First-principles data

CuAl₂ (copper dialuminide) [I4/mcm], randomly distributed Mo_Al substitutional defects, 11.9 defects per 100 lattice sites, i.e. 18% of the Al sublattice, static lattice, directionally averaged by LDA + Kubo-Greenwood on PBEsol geometries (remark: a cell changed shape, which a film might not allow) => residual resistivity 130 μΩ cm, residual resistivity per defect concentration 11 μΩ cm per % of sites
Mn dopant at the coincidence-site-lattice interface between Rh(111) and two stacked graphene sheets, energetically preferred site, 0.81 nm² of interface per solute atom, supercell of 13:16 surface unit cells, rotated 13.9°, graphene strain -1.6% and -1.6% by r²SCAN+rVV10 (remark: an idealized interface, with no sites tried inside the graphene) => shortest Mn-Rh distance from the solute 2.63 Å, Bader charge of the Mn solute 0.93 e, Hirshfeld magnetic moment of the Mn solute 3.59 μB, Voronoi volume of the Mn solute 13.3 Å³
gaseous Sn(allyl)Cl3, name: (allyl)trichlorotin by r²SCAN-D4//ωB97X-D3(BJ) (remark: not checked against measurements) => adiabatic ionization energy 8.80 eV
CaF₂ (calcium fluoride) [Fm-3m], Fᵢ-La_Ca, minimum-energy configuration at every charge state by hybrid DFT (HSE06) (remark: the supercell may bias an open shell's anisotropy; not checked against measurements) => transition level above the valence band top at a hydrostatic volume change of -1.5% (+1/0) 1.219 eV, transition level above the valence band top at a hydrostatic volume change of +1.5% (+1/0) 1.258 eV, transition level above the valence band top at -2% biaxial strain in the (001) plane in the most favourable orientation (+1/0) 1.129 eV, transition level above the valence band top at +2% biaxial strain in the (001) plane in the most favourable orientation (+1/0) 1.155 eV, transition level above the valence band top at -1% strain under uniaxial stress along [110] in the most favourable orientation (+1/0) 1.240 eV, transition level above the valence band top at +1% strain under uniaxial stress along [110] in the most favourable orientation (+1/0) 1.243 eV
Si(110)–SiO₂ interface, added O atom (bonded to 2 Si at 1.61 to 1.62 Å with an angle of 160°; 7.9 Å into the Si from the interface) at interstitial O (charge 0; 7.9 Å into the Si from the interface) in a stack by r²SCAN ΔSCF on HSE06 geometries (remark: atoms' shifts narrowly missed their lab check; one small model of the interface; includes this model's interface dipole) => core-level O 1s binding-energy shift (relative to the mean line inside the amorphous SiO2 without the defect) -1.69 eV
3C-silicon carbide [F-43m], Mg_C defect, charge state +1, 1 unpaired electron, off-center Mg, resembling a vacancy-interstitial pair, phonon-carrier scattering neglected, defect concentration 1×10²⁰ cm⁻³ by r²SCAN + T-matrix and Boltzmann transport (remark: this method missed its lab check on dopants that give free carriers; the defect's scattering is probably a little low; leaves out scattering by the defect's spin or reorientation; rough, as its electronic state depends on the k-points) => mean phonon-defect scattering rate from the force-constant change alone (2 THz) 2.7 ns⁻¹, mean phonon-defect scattering rate from the force-constant change alone (3 THz) 210 ns⁻¹, mean phonon-defect scattering rate from the force-constant change alone (4 THz) 78 ns⁻¹, mean phonon-defect scattering rate from the force-constant change alone (6 THz) 250 ns⁻¹, mean phonon-defect scattering rate from the force-constant change alone (8 THz) 200 ns⁻¹, mean phonon-defect scattering rate from the force-constant change alone (12 THz) 190 ns⁻¹
a shorted capacitor of polar (Pca21) Hf0.5Zr0.5O2 (001) between Cu(001) electrodes, 8 cation planes thick, ordered alloy, fcc Cu strained to fit the film, abrupt single-domain model, polarization counted from cubic fluorite by PBEsol on r²SCAN+rVV10 geometries (remark: the same calculation in r2SCAN+rVV10 missed its lab check; includes any change in the interface's bonding) => change in the electron barrier on polarization switching (pointing away from the electrode minus toward it) -0.33 eV
gaseous Ru(allyl)I(CO)2, name: (allyl)dicarbonyliodoruthenium by binary-encounter-Bethe (BEB) theory on G0W0 levels//ωB97X-D3(BJ) (remark: not checked against measurements) => total electron-impact ionization cross section at 70 eV 25.4 Å², total electron-impact ionization cross section at 100 eV 24.6 Å², total electron-impact ionization cross section at 200 eV 19.5 Å², total electron-impact ionization cross section at 500 eV 11.5 Å², total electron-impact ionization cross section at 1000 eV 7.00 Å²
zinc-blende gallium arsenide, Ag_Ga defect, minimum-energy configuration at every charge state by hybrid DFT (HSE06) => change in formation energy at a hydrostatic volume change of -1.5% (charge -1, Fermi level at the valence band top) 40 meV, change in formation energy at a hydrostatic volume change of +1.5% (charge -1, Fermi level at the valence band top) -41 meV, change in formation energy at -2% biaxial strain in the (001) plane in the most favourable orientation (charge -1, Fermi level at the valence band top) -101 meV, change in formation energy at +2% biaxial strain in the (001) plane in the most favourable orientation (charge -1, Fermi level at the valence band top) -311 meV, change in formation energy at -1% strain under uniaxial stress along [110] in the most favourable orientation (charge -1, Fermi level at the valence band top) -96 meV, change in formation energy at +1% strain under uniaxial stress along [110] in the most favourable orientation (charge -1, Fermi level at the valence band top) -74 meV
In atom occupying an Mo site in amorphous Mo₂C, unweighted average over sites by RPBE on r²SCAN geometries (remark: not checked against measurements; a learned potential made the glass; sites were chosen for an easy hop of the host's atom) => binding energy to a neighbouring Mo vacancy (positive if they attract) 0.53 eV
In-Ga-Zn oxide (amorphous, 10:1:1 metal atomic ratio), Ga atom (bonded to 4 O; to 5 O without the defect; 3.51 Å from the defect) at interstitial H (charge -1; as a hydroxyl; nearest metals Zn at 2.5 Å, In at 2.6 Å, In at 2.8 Å, In at 2.9 Å and In at 3.3 Å) by LAK on r²SCAN geometries (remark: such values missed their lab check; a learned potential made the glass; it may ionize in a larger cell; metals trap two of the electrons, and in HSE06 such forms are almost never as stable as charge +1) => quadrupole coupling C_Q of ⁷¹Ga -16.8 MHz
the reactant complex of the gas-phase protolysis Nb(CH3O)5 + N2H4 → Nb(NH2NH)(CH3O)4 + CH3OH, singlet by ωB97X-D3(BJ) => Nb-O distance (bond that the reaction breaks) 1.99 Å, Nb-O Mayer bond order (bond that the reaction breaks) 0.81, H-N distance (bond that the reaction breaks) 1.02 Å, H-N Mayer bond order (bond that the reaction breaks) 0.97, Nb-N distance (bond that the reaction forms) 2.41 Å, Nb-N Mayer bond order (bond that the reaction forms) 0.42
clean amorphous HfO₂, surface O atom (bonded to H and 2 Hf; donating an H bond to S; 0.4 Å below the adsorbate-free surface's top heavy atom) beside reacted H2S (split into SH (on Hf) and H (on O)), 0.84 nm⁻² coverage by r²SCAN on r²SCAN+rVV10 geometries (remark: one small patch, and a learned potential made the glass; other products may be lower) => Bader charge of O (ground state) -1.36 e, Bader charge of O (with the core hole, counting its charge) -0.82 e
OH-terminated α-cristobalite SiO₂(101) with 4.9 single Si-OH groups per nm², band of the O-H stretch of hydrogen-bonded OH bonded to Hf and Si (one mode per cell) at the reacting site before the step O-HfCl3* + HCOOH → O-HfCl2(O2CH)* + HCl (earlier: HfCl4 binds at O-H and loses Cl as HCl), lateral cell size 1.6 nm² by rev-vdW-DF2 (remark: not checked against measurements) => infrared intensity (per cell, field normal to the surface) 0.4 km/mol
M-phase (P21/c) Hf₀.₅Zr₀.₅O₂ (001) film with 6 layers of metal ions and vacuum on both sides, Hf and Zr in alternate planes, 2×1 cell, bare, doped with 1 Sr for Hf and 1 O vacancy per 53 Å² cell, dopants in the middle layers by LDA on r²SCAN+rVV10 geometries (remark: not checked against measurements; its sign can depend on which middle layer the dopants took) => change on doping in the vacuum-level step (face with the higher vacuum level before doping minus face with the lower vacuum level before doping) -0.53 eV
Mo(110) (clean), band of the umbrella of CH3 bonded to C (the higher in wavenumber of 2 such; 2 modes per cell) at the reacting site after the step Ru(dmbd)(CO)3 → Ru(dmbd)(CO)2* + CO* (dmbd = 2,3-dimethylbutadiene), lateral cell size 1.1 nm² by DFT (PBEsol) (remark: not checked against measurements; the product may have lower forms) => infrared intensity (per cell, field normal to the surface) 0.7 km/mol
metal–ferroelectric–metal stack (P4mm PbTiO₃ (001) film, VN (001) electrodes, short-circuited), 16 cation planes thick, ending in TiO2 below and PbO above, rock-salt VN strained to fit the film, abrupt single-domain model, polarized toward the top interface by HSE06 band edges on the r²SCAN+rVV10 line-up (remark: this method missed its lab check; the electrode is strained by up to 5.3%; sensitive to spin; carriers spilled into the film in r2SCAN+rVV10, so barriers and fields reflect a pinned band edge, not the interface; electrons in the film probably pin an interface's barrier) => electron barrier (interface that the polarization points away from) 0.51 eV, electron barrier (interface that the polarization points toward) 0.36 eV, hole barrier (interface that the polarization points away from) 2.42 eV, hole barrier (interface that the polarization points toward) 2.57 eV
bare SnO₂(110) in the rutile structure, ordered monolayer of the alcohol C4H10O (R-OH → RO* + H*, R = butyl, H* on a surface anion) by rev-vdW-DF2 (remark: not checked against measurements; sensitive to the slab's thickness; a small difference, which magnifies errors) => reaction energy per added molecule (on going from 2.33 to 3.11 per nm², negative if favourable) -1.6 eV
Ge(110) terminated with 1 ML H (one per top Ge atom) and loaded with 0.7 HCl/nm², reaction HCl(g) → HCl(surface, split or whole), lateral cell area of 1.36 nm² by r²SCAN+rVV10 (remark: this method missed its lab check on metals; a rebuilt layer, which a real surface needn't reach) => mean reaction energy (from zero up to this coverage) -0.17 eV
a-Ga-Zn-O (cation ratio Ga:Zn = 2:1), O atom (bonded to 2 Ga and 1 Zn; 2.96 Å from the defect) at interstitial H (charge -1; as a hydroxyl; nearest metals Ga at 2.4 Å, Ga at 2.4 Å, Ga at 2.7 Å, Zn at 2.8 Å and Ga at 3.1 Å) by HSE06 on r²SCAN geometries (remark: such values missed their lab check; a learned potential made the glass; metals trap two of the electrons; includes a lasting rearrangement of the glass) => quadrupole coupling C_Q of ¹⁷O 5.92 MHz
the reaction AlI* → Al* + I* on Al/Rh-terminated RhAl(110) precovered with 8.9 O per nm², 1.01 nm² cell by RPBE//rev-vdW-DF2 (remark: the surface itself rearranges; may include a further rebuilding of the surface; any barrier to entering the layer is left out) => energy of the transition state relative to the gas-phase reactant -2.40 eV
magnesium aluminate spinel, Pb_Al defect by r²SCAN with HSE06 band edges (remark: a charge may not be stable; this method missed its lab check on levels) => zero phonon line (hole capture at charge 0) 3.97 eV, relaxation energy (hole capture at charge 0) 1.42 eV, mean phonon energy (hole capture at charge 0) 68 meV, lower bound on the Huang Rhys factor (hole capture at charge 0) 20.8, classical barrier to nonradiative capture (hole capture at charge 0) 1.15 eV, emission width at 300 K (hole capture at charge 0) 0.79 eV
perovskite CaTiO₃ with 2 Ca replaced by Ba and 2 Ti by Zr in a supercell of 8 formula units, one SQS realization, σ = 0, space group Cc by DFT-LDA (remark: not checked against measurements) => calculated band gap 2.66 eV
GaN(10-10) slab with each top Ga terminated by a single NH₂ and each top N by a single H, Br atom (no bond to the surface; accepting 5 H bonds from N) of reacted HBr (split into Br (with no bond to the surface) and H (on N)), 1.01 nm⁻² coverage by r²SCAN ΔSCF on r²SCAN+rVV10 geometries (remark: its lab check passed, but had no case like this; other products may be lower) => core-level Br 3d5/2 binding energy (from the vacuum level of the adsorbate-free surface, calibrated to one measured line) 71.82 eV